CeMgPa2O8 (I-4m2) by r2SCAN => E_hull 2 meV per atom, cohesive energy per atom 7.11 eV per atom, theoretical density 8.30 g/cm3, energy of formation including the spin-orbit interaction -3.695 eV per atom
Y6TaO12 (R-3) by r2SCAN => atomic volume 14 Å^3/atom